DFT results

TaWMo3P5 (P3m1), neutral Mo monovacancy (site 1 of 3), 30-atom simulation cell / PBE / density of states within about 0.4 eV of the Fermi level: 0.364 states/eV per atom
Sn2GeSiO8 (C2/m), neutral Ge antisite on the Sn site, 36-atom cell, chemical potentials of the pure elements / rSCAN (remark: doubtful: it includes the strain energy of another functional's geometry) / formation energy: 0.26 eV